Relaxed structures from a DFT study of atomic N adsorbed on bare Ru(10-10)

They can include metastable forms and reference structures, such as a clean host or a free molecule. Learned potentials proposed many of the starting structures, and made any amorphous part.

A slab (NRu64), relaxed in rev-vdW-DF2 with the first 32 atoms held:
65
Lattice="10.8452 0 0 -5.4226 8.5487 0 0 0 25.1325" pbc="T T F"
Ru 0 1.069 5.027
Ru 2.711 1.069 5.027
Ru 5.423 1.069 5.027
Ru 8.134 1.069 5.027
Ru -2.711 5.343 5.027
Ru 0 5.343 5.027
Ru 2.711 5.343 5.027
Ru 5.423 5.343 5.027
Ru -1.356 3.206 5.81
Ru 1.356 3.206 5.81
Ru 4.066 3.206 5.81
Ru 6.779 3.206 5.81
Ru -4.066 7.48 5.81
Ru -1.356 7.48 5.81
Ru 1.356 7.48 5.81
Ru 4.066 7.48 5.81
Ru 1.356 1.069 7.375
Ru 4.066 1.069 7.375
Ru 6.779 1.069 7.375
Ru 9.49 1.069 7.375
Ru -1.356 5.343 7.375
Ru 1.356 5.343 7.375
Ru 4.066 5.343 7.375
Ru 6.779 5.343 7.375
Ru 0 3.206 8.157
Ru 2.711 3.206 8.157
Ru 5.423 3.206 8.157
Ru 8.134 3.206 8.157
Ru -2.711 7.48 8.157
Ru 0 7.48 8.157
Ru 2.711 7.48 8.157
Ru 5.423 7.48 8.157
Ru 2.712 1.069 9.747
Ru 5.421 1.069 9.747
Ru -2.712 5.343 9.743
Ru 0.001 5.343 9.743
Ru 2.714 5.34 9.747
Ru 5.42 5.34 9.747
Ru -0.006 1.077 9.764
Ru 8.141 1.077 9.764
Ru -1.355 3.214 10.497
Ru 1.356 3.209 10.52
Ru 4.066 3.208 10.52
Ru 6.777 3.209 10.519
Ru -4.072 7.479 10.509
Ru -1.355 7.481 10.509
Ru 1.361 7.479 10.508
Ru 4.067 7.477 10.519
Ru 1.392 1.044 12.066
Ru 6.741 1.044 12.066
Ru 4.066 1.075 12.075
Ru 9.49 1.065 12.117
Ru 4.067 5.347 12.074
Ru -1.355 5.367 12.06
Ru 1.368 5.352 12.075
Ru 6.766 5.351 12.075
Ru 0.083 3.226 12.815
Ru 2.697 3.21 12.753
Ru 5.436 3.209 12.753
Ru 8.051 3.226 12.814
Ru -2.707 7.467 12.751
Ru -0.004 7.467 12.751
Ru 2.697 7.484 12.754
Ru 5.437 7.484 12.754
N -1.355 2.29 13.66

A slab (NRu64), relaxed in vdW-DF2 with the first 32 atoms held:
65
Lattice="11.1785 0 0 -5.5893 8.8114 0 0 0 25.905" pbc="T T F"
Ru 0 1.101 5.181
Ru 2.795 1.101 5.181
Ru 5.589 1.101 5.181
Ru 8.384 1.101 5.181
Ru -2.795 5.507 5.181
Ru 0 5.507 5.181
Ru 2.795 5.507 5.181
Ru 5.589 5.507 5.181
Ru -1.398 3.304 5.988
Ru 1.398 3.304 5.988
Ru 4.191 3.304 5.988
Ru 6.987 3.304 5.988
Ru -4.191 7.71 5.988
Ru -1.398 7.71 5.988
Ru 1.398 7.71 5.988
Ru 4.191 7.71 5.988
Ru 1.398 1.101 7.602
Ru 4.191 1.101 7.602
Ru 6.987 1.101 7.602
Ru 9.782 1.101 7.602
Ru -1.398 5.507 7.602
Ru 1.398 5.507 7.602
Ru 4.191 5.507 7.602
Ru 6.987 5.507 7.602
Ru 0 3.304 8.408
Ru 2.795 3.304 8.408
Ru 5.589 3.304 8.408
Ru 8.384 3.304 8.408
Ru -2.795 7.71 8.408
Ru 0 7.71 8.408
Ru 2.795 7.71 8.408
Ru 5.589 7.71 8.408
Ru 2.795 1.102 10.048
Ru 5.588 1.102 10.048
Ru -2.796 5.506 10.044
Ru 0.001 5.506 10.044
Ru 2.797 5.504 10.048
Ru 5.587 5.504 10.048
Ru -0.007 1.111 10.07
Ru 8.392 1.111 10.07
Ru -1.397 3.312 10.813
Ru 1.399 3.309 10.842
Ru 4.191 3.307 10.839
Ru 6.985 3.309 10.841
Ru -4.199 7.709 10.828
Ru -1.397 7.707 10.83
Ru 1.405 7.709 10.827
Ru 4.192 7.705 10.838
Ru 1.443 1.071 12.444
Ru 6.941 1.071 12.444
Ru -1.397 5.538 12.437
Ru 4.191 1.111 12.453
Ru 9.782 1.106 12.52
Ru 1.409 5.511 12.459
Ru 4.192 5.515 12.453
Ru 6.975 5.51 12.459
Ru 2.791 3.306 13.148
Ru 5.593 3.305 13.148
Ru -2.792 7.695 13.142
Ru -0.001 7.695 13.142
Ru 2.78 7.716 13.142
Ru 5.604 7.716 13.142
Ru 0.128 3.328 13.217
Ru 8.255 3.328 13.216
N -1.397 2.447 14.029

A slab (NRu64), relaxed in RPBE with the first 32 atoms held:
65
Lattice="10.939 0 0 -5.4695 8.6226 0 0 0 25.35" pbc="T T F"
Ru 0 1.078 5.07
Ru 2.735 1.078 5.07
Ru 5.47 1.078 5.07
Ru 8.204 1.078 5.07
Ru -2.735 5.389 5.07
Ru 0 5.389 5.07
Ru 2.735 5.389 5.07
Ru 5.47 5.389 5.07
Ru -1.368 3.234 5.86
Ru 1.368 3.234 5.86
Ru 4.102 3.234 5.86
Ru 6.837 3.234 5.86
Ru -4.102 7.545 5.86
Ru -1.368 7.545 5.86
Ru 1.368 7.545 5.86
Ru 4.102 7.545 5.86
Ru 1.368 1.078 7.439
Ru 4.102 1.078 7.439
Ru 6.837 1.078 7.439
Ru 9.572 1.078 7.439
Ru -1.368 5.389 7.439
Ru 1.368 5.389 7.439
Ru 4.102 5.389 7.439
Ru 6.837 5.389 7.439
Ru 0 3.234 8.228
Ru 2.735 3.234 8.228
Ru 5.47 3.234 8.228
Ru 8.204 3.234 8.228
Ru -2.735 7.545 8.228
Ru 0 7.545 8.228
Ru 2.735 7.545 8.228
Ru 5.47 7.545 8.228
Ru 2.736 1.077 9.834
Ru 5.469 1.077 9.834
Ru -2.735 5.389 9.828
Ru 0.001 5.389 9.828
Ru 2.738 5.386 9.833
Ru 5.467 5.386 9.833
Ru -0.006 1.087 9.85
Ru 8.211 1.087 9.85
Ru -1.367 3.241 10.586
Ru 1.368 3.237 10.613
Ru 4.102 3.236 10.614
Ru 6.836 3.237 10.612
Ru -4.108 7.543 10.602
Ru -1.367 7.546 10.602
Ru 1.374 7.543 10.601
Ru 4.103 7.542 10.613
Ru 1.407 1.053 12.17
Ru 4.102 1.084 12.181
Ru 6.797 1.053 12.17
Ru 9.572 1.079 12.231
Ru -1.367 5.416 12.163
Ru 1.379 5.396 12.181
Ru 4.103 5.393 12.18
Ru 6.825 5.396 12.181
Ru 2.719 3.238 12.86
Ru 5.486 3.237 12.86
Ru 0.077 3.251 12.925
Ru 8.127 3.251 12.924
Ru -2.73 7.53 12.856
Ru -0.003 7.53 12.856
Ru 2.719 7.548 12.858
Ru 5.485 7.548 12.858
N -1.367 2.313 13.778
